Computed values

Y2Co3AlGe4 [No. 115], Ga-for-Al substitution (GaAl), 1-in-4 replacement; r2SCAN (remark: doubtful: the cells may be in different spin or electronic states, so their differences needn't come from the stated change); density of states within about 0.4 eV of the Fermi energy: 0.485 states/eV per atom; spin polarization ratio near the Fermi energy: -10.96 %; net spin magnetic moment per cell: 4.938 μB; maximum site-projected spin moment: 1.513 μB
CuCr2Te4 [No. 141], Fe-for-Cu substitution (FeCu), 1-in-4 replacement; HSE06; energy of substitution: -0.21 eV
Rb2PdSSe(1 0 0) surface [No. 44], 5.6 Å thin film; PET-OMAD-S (machine-learned potential); surface energy γ: 0.70 J/m2
BaNiSi [Cmce], (001) surface, 15.0 Å film; BEEF-vdW; electron work function: 3.96 eV
LaRhPdGa2 [No. 119], Li-for-Pd substitution (LiPd), 1-in-5 replacement; HSE06; energy of substitution: 1.51 eV
YRhPdIn(1 1 0) surface [No. 216], 4.7 Å thin film; r2SCAN; mean nearest-neighbour (NN) spacing: 2.689 Å; geometric slab thickness excluding atomic radii: 2.680 Å; shortest interatomic distance: 2.623 Å
Hf2NbSiC4 [Pmc21], neutral Si vacancy, 32-atom cell; PBEsol; density of states within about 0.4 eV of the Fermi energy: 0.228 states/eV per atom
La2RhAl4Ge2 [No. 12], neutral vacant Ge site (VGe), 36-atom supercell; PBEsol; density of states within about 0.4 eV of the Fermi energy: 0.473 states/eV per atom